Computed values

HISS predicts that interstitial H near the interface of amorphous HfO2 on monolayer WS2 (0.4 Å into the monolayer WS2 from interface 2, bonded to 1 O at charge +1, bonded to 1 Hf at charge -1) (remark: one site in one model; one charge is only metastable; the same calculation in HSE06 missed its lab check) has a thermodynamic charge transition level ε(+1/0) relative to the valence band maximum of monolayer WS2 of 4.42 eV and a thermodynamic charge transition level ε(+1/-1) relative to the valence band maximum of monolayer WS2 of 2.90 eV.